First-principles data

Task: estimate the HSE06 result for Mn2Co2N (space group Cmmm, orthorhombic).
Answer: largest spin moment on one atom 2.875 μB